{"formula": "Ti2Mo3", "sg": "C2/m", "case": "(100)-oriented surface, 19.0 Å film", "xc": "DFT-r2SCAN", "electron work function [eV]": 3.46}
{"formula": "PtNiO2", "case": "(11-20)-oriented film, about 7 Å thick (on the ordered crystal's own axes), with Co for the outermost Ni", "xc": "DFT-HSE06", "remark": "doubtful", "electron work function [eV]": 4.85}